First-principles data

* atomic O adsorbed on α-quartz SiO2(0001) with 9.7 F per nm², coverage 0.70 per nm²: r²SCAN+rVV10 (remark: a bond of the surface opens) E_def(surface) 3.86 eV, interaction energy of the deformed adsorbate and surface -4.88 eV, nonlocal correlation contribution to the adsorption energy (dispersion) -0.08 eV, change in zero-point energy upon adsorption 0.10 eV, top harmonic vibrational wavenumber of the adsorbate 973 cm⁻¹